Simulation summary

crystal & space group & system & theory & remark & result \\
\hline
the reactant complex of the gas-phase protolysis MoH2(EtCp)2 + HCl → MoH2(EtCp)Cl + EtCpH & - & singlet; EtCpH: 1-ethylcyclopentadiene & PW6B95-D3(BJ)//ωB97X-D3(BJ) & not checked against measurements & enthalpy minus the summed enthalpies of the isolated reactants, all at 298 K -36.2 kJ mol⁻¹ \\
amorphous phase of In-Ga-Zn-O with 10:1:1 cation stoichiometry & - & O atom (bonded to 2 In and 1 Zn; 3.30 Å from the defect) at an O vacancy holding one H (charge -1; as H on metal; the missing O was bonded to 3 In and 1 Zn; nearest metals In at 2.1 Å, In at 2.1 Å, Zn at 2.2 Å, In at 2.6 Å and Zn at 3.7 Å) & r2SCAN & such values missed their lab check; a learned potential made the glass; it may ionize in a larger cell; metals trap two of the electrons, and in HSE06 such forms are almost never as stable as charge +1 & C_Q(¹⁷O) -5.21 MHz; EFG asymmetry parameter η 0.73 \\
amorphous phase of In-Ga-Zn-O with 1:2:1 cation stoichiometry & - & O atom (bonded to 1 In, 1 Ga and 1 Zn; 3.10 Å from the defect) at an O vacancy (charge +2; the missing O was bonded to 1 In, 1 Ga and 1 Zn; nearest metals In at 2.1 Å, Zn at 2.3 Å, Ga at 2.6 Å, Ga at 3.7 Å and Ga at 3.9 Å) & HSE06 on r²SCAN geometries & such values missed their lab check; a learned potential made the glass & C_Q(¹⁷O) 5.32 MHz \\
gaseous Ni(CH3N(CH3)NH)(tmeda)Cl & - & tmeda: tetramethylethylenediamine & PBE0-D3(BJ)//ωB97X-D3(BJ) & a ground state's spin is unsure & spin-state splitting (singlet minus triplet) 6.1 kJ mol⁻¹ \\
cleavage of the Y-O bond in Y(OH)2(H2O)-OSi(OH)3 (a model cluster for Y silicate) by aqueous H3PO4 & - & 3 additional explicit H₂O, etchant at 1 mol L⁻¹, path starting with binding of the new group at the metal center & LC-ωPBE-D3(BJ)/SMD//B3LYP-D4 & this method missed its lab check; the change with temperature is unreliable; the metal has fewer neighbors than in many solids, so may react far more easily than its film; the metal may hold too few waters; ωB97M-V's barriers on metals are below measured ones; forms with a further bridge, which can be much lower, were left out & decadic logarithm of the Eyring–Polanyi rate per bond in s⁻¹ at 80 °C with etchant at 1 mol dm⁻³ 6.7; decadic logarithm of the Eyring–Polanyi rate per bond in s⁻¹ at 160 °C with etchant at 1 mol dm⁻³ 7.8 \\
zincblende GaAs & - & iron interstitial, charge +1, spin 3/2, about C3v symmetry, nucleus: Ga with 4 As at 2.45 to 2.47 Å, 4.74 Å from the atom with the most spin, mean of 3 alike & HSE06 & the isotropic part lacks core polarization & principal value of A(⁶⁹Ga) closest to zero 5.01 MHz; middle principal value of A(⁶⁹Ga) by magnitude 5.25 MHz; largest-magnitude principal value of the ⁶⁹Ga hyperfine tensor 6.39 MHz \\
aqueous hydrolysis of the germanium model compound Ge(OH)2F-GeH3 at the Ge-Ge bond & - & pure water, 3 explicit water molecules added, via the associative pathway & ωB97M-V/C-PCM//B3LYP-D4 & this method missed its lab check; ωB97M-V's barriers for Ge and SiGe are far above those from measured etch rates & activation free energy at 25 °C (largest rise from the reactants or any earlier minimum) 164.0 kJ mol⁻¹; per-bond log10 TST rate (rate in s⁻¹) in water alone at T = 25 °C -15.9 \\
wurtzite AlN & - & magnesium–carbon defect pair (Mg_Al–C_N), charge +1, spin 1/2, about C1 symmetry, nucleus: Al with 3 N at 1.85 to 1.90 Å and 1 C at 2.25 Å, 2.25 Å from the atom with the most spin & PBEsol on HSE06 geometries & this charge is never the stable one; the isotropic part lacks core polarization & ²⁷Al isotropic hyperfine coupling constant 31.8 MHz; ²⁷Al dipolar hyperfine coupling b (A_∥ = a_iso + 2b) 6.42 MHz \\
gas-phase ligand-exchange reaction CoCl2 + SiH2I2 → CoClI + SiH2ClI & - & - & transition-state theory with Eckart tunneling on r²SCAN-D4//ωB97X-D3(BJ) & not checked against measurements & log10 k_HPL at 100 °C (k in cm³/molecule/s) -15.7; log10 k_HPL at 200 °C (k in cm³/molecule/s) -15.3; log10 k_HPL at 300 °C (k in cm³/molecule/s) -15.1; log10 k_HPL at 400 °C (k in cm³/molecule/s) -14.9 \\
Si3H8* → SiH3SiHSiH3* + H* on the Si-terminated NbSi2(10-12) surface with 7.8 CH3/nm² preadsorbed & - & periodic surface cell of 1.53 square nanometres & harmonic transition-state theory on r²SCAN+rVV10//rev-vdW-DF2 & the same calculation in rev-vdW-DF2 missed its lab check on clean surfaces' barriers; the surface itself rearranges; the layer rearranges into a higher form than its reference, and a lower one may exist; an adsorbed state may be short-lived; the barrier may be too high, as the path starts above the reactants' lowest state; may include a further rebuilding of the surface & log10 of the reverse rate constant in s⁻¹ at 300 °C, per site at unit coverages 3.8 \\
RuAl(110)/Pca2_1-Hf0.5Zr0.5O2(001)/RuAl(110) heterostructure under short-circuit boundary conditions & - & monodomain ordered-alloy ferroelectric 8 cation layers thick, CsCl-type RuAl constrained to its in-plane lattice, abrupt interfaces, polarization with respect to Fm-3m fluorite & PBEsol on r²SCAN+rVV10 geometries & not checked against measurements & out-of-plane electric field in the film (negative when opposite to the polarization) 0.3 MV/cm \\
gas-phase ligand-exchange reaction MoH2Cl3 + AlH3 → MoH3Cl2 + AlH2Cl & - & - & CCSD(T)//ωB97X-D3(BJ) & not checked against measurements & reaction enthalpy ΔH_r (298 K) -63.3 kJ mol⁻¹ \\
molybdenite (MoS2) & P63/mmc & nitrogen–chlorine defect pair (N_S–Cl_S), 2H polytype, at the measured lattice, charge -1, Cs symmetry, local vibrational mode: the 4th highest of 4, mostly of atoms other than the defect's N, in a phonon gap & r2SCAN & its lab check passed, but had no case like this & ω_harm 250 cm^-1; harmonic vibrational frequency with the defect's ¹⁴N replaced by ¹⁵N 249 cm^-1 \\
silicon nitride Si-N scission by HF2⁻ with NH4⁺ (aqueous, cluster model Si(OH)2F-NHSiH3) & - & 3 more waters included explicitly, 1 mol dm⁻³ etchant with its components already associated, proceeds associatively & PBE0-D3(BJ)/SMD//B3LYP-D4 & this method missed its lab check; the change with temperature is unreliable; ωB97M-V's Si-N barriers are far below those from measured etch rates & log10 of the Eyring rate constant per bond (s⁻¹) at 80 °C and 1 M preassociated etchant 4.6 \\
Ge(100)-(2×1):H,SH with one of each on every dimer and all SH along the same edge of the row & - & C atom (in C2H5Zn; bonded to 3 H and C) of the adsorbed product of the step S-H* + ZnEt2 → S-ZnEt* + C2H6, θ = 0.78 nm⁻² & HSE06 ΔSCF on r²SCAN+rVV10 geometries & its lab check passed, but had no case like this; the product may have lower forms & C 1s core-level binding energy (CLBE, from the surface's pre-adsorption vacuum level, aligned to one measured peak) 289.34 eV \\
ferroelectric Pca2_1 HfO2(001) film sandwiched between Pt(110) electrodes under short-circuit conditions & - & 8 cation planes thick, fcc Pt strained to fit the film, abrupt single-domain model, polarization counted from cubic fluorite, polarized from bottom to top, with one O moved from the film's outermost layer into the electrode at the top interface, one per 79 Å², neutral cell, planes counted from the interface that the polarization points away from & r²SCAN+rVV10 & not checked against measurements; the electrode is strained by up to 6.2%; an electrode reconstructed; the defect may be spread over several sites & layer-resolved out-of-plane cation–anion polar shift (cation layer 2) 0.30 Å; layer-resolved out-of-plane cation–anion polar shift (cation layer 3) 0.31 Å; layer-resolved out-of-plane cation–anion polar shift (cation layer 4) 0.31 Å; layer-resolved out-of-plane cation–anion polar shift (cation layer 5) 0.31 Å; layer-resolved out-of-plane cation–anion polar shift (cation layer 6) 0.32 Å; layer-resolved out-of-plane cation–anion polar shift (cation layer 7) 0.34 Å \\
β-Si3N4(0001) with 6.0 NH2/nm² and 6.0 NH/nm² & - & band of the umbrella of CH3 bonded to C (2 modes per cell) at the reacting site after the step Ru(dmbd)(CO)3 → Ru(dmbd)(CO)2* + CO (dmbd = 2,3-dimethylbutadiene), slab model with a cell area of 1.5 nm² & rev-vdW-DF2 & not checked against measurements; the product may have lower forms & surface-normal component of the infrared intensity per cell 3.3 km/mol \\
bixbyite In2O3 & Ia-3 & fluorine–vacancy defect pair (F_i–V_In), at the In site with 6 O neighbors (average distance 2.19 Å), spin moment 2 μB in the 0 charge state and 1 μB in the -1 charge state & r2SCAN & the same atoms are lower as another defect; one charge is never the lowest (negative U); from an extrapolated curve; such barriers missed their lab check, and real ones can be far lower & non-radiative electron-capture barrier by Marcus theory, starting from charge state 0 0.14 eV \\
HfZrO4 & Pc & La on Zr's site next to Y on Hf's site, polar orthorhombic phase, Hf and Zr in alternate (001) planes, charge -1, spin 1/2, about C1 symmetry, nucleus: Hf with 7 O at 2.01 to 2.34 Å, 2.06 Å from the atom with the most spin & HSE06 & this charge is never the stable one; the isotropic part lacks core polarization & isotropic hyperfine coupling constant of ¹⁷⁷Hf -25.0 MHz; ¹⁷⁷Hf dipolar HFC A_dip (A∥ = A_iso + 2A_dip) -1.04 MHz \\
HF attack on SiF3-C(SiH3)3 (a cluster representing SiC or SiCO) in water leading to Si–C cleavage & - & associative attack at 1 molar etchant, with 3 more water molecules included explicitly & PBE0-D3(BJ)/SMD//B3LYP-D4 & this method missed its lab check & ΔG(separated reactants → reactant complex) at 25 °C 28.0 kJ mol⁻¹; G_rel of the Si–F bond-forming, H-transfer transition state TS1 (25 °C, zero at separated reactants) 39.4 kJ mol⁻¹; G(adduct intermediate) − G(separated reactants) at 25 °C 14.1 kJ mol⁻¹; ΔG(isolated reactants → transition state 2) for Si–C cleavage accompanied by H transfer at 25 °C 133.4 kJ mol⁻¹; relative free energy of the product complex (PC) at 25 °C, with the sum of the isolated reactants set to zero -54.6 kJ mol⁻¹ \\
amorphous In-Zn-O with In:Zn = 1:1 & - & O atom (bonded to 3 In; 3.90 Å from the defect) at interstitial H (charge +1; as a hydroxyl; nearest metals Zn at 2.5 Å, Zn at 2.5 Å, In at 2.7 Å, In at 3.0 Å and In at 3.0 Å) & r2SCAN & such values missed their lab check; a learned potential made the glass & C_Q(¹⁷O) 3.60 MHz; EFG asymmetry parameter η 0.30 \\
gaseous MgCl(NHtBu) & - & name: (tert-butylamido)chloromagnesium & binary-encounter-Bethe (BEB) theory on G0W0 levels//ωB97X-D3(BJ) & not checked against measurements & 70 eV total electron ionisation (EI) cross-section 20.4 Å²; 100 eV total electron ionisation (EI) cross-section 19.6 Å²; 200 eV total electron ionisation (EI) cross-section 15.2 Å²; 500 eV total electron ionisation (EI) cross-section 8.76 Å²; 1000 eV total electron ionisation (EI) cross-section 5.26 Å² \\
orthorhombic Hf0.5Zr0.5O2 between W(001) electrodes with 6.0 more O per nm² & - & O atom (bonded to 1 Si at 1.70 Å, 2 Hf at 2.19 to 2.28 Å and 1 Zr at 2.33 Å; bonded to the added Si; 4.4 Å into the orthorhombic Hf0.5Zr0.5O2 from the electrode's outer plane that the polarization points towards) at Si on Zr's site (3.5 Å into the orthorhombic Hf0.5Zr0.5O2 from the electrode's outer plane that the polarization points towards) in a stack & r2SCAN & one small model of the interface; the stack has a lower, rebuilt form; atoms move off their sites & Bader charge on O in the ground state -1.56 e; number of extra electrons on the core-ionised atom in bands within approximately 1 eV of the Fermi level 0.00 \\
amorphous Ga-Zn oxide (Ga:Zn = 2:1) & - & O atom (bonded to 3 Ga; 2.43 Å from the defect) at an O vacancy holding two H (charge 0; as two H on metals; the missing O was bonded to 2 Ga and 2 Zn; nearest metals Zn at 1.7 Å, Ga at 2.0 Å, Ga at 2.2 Å, Zn at 2.4 Å and Zn at 3.5 Å) & r2SCAN & not checked against measurements; a learned potential made the glass; with the core hole its sign may differ & initial-state contribution to the O 1s binding energy shift from the average over O atoms in the defect-free film -0.42 eV; initial-state O 1s core-level shift (CLS) from the same atom's binding energy in the pristine structure 0.28 eV \\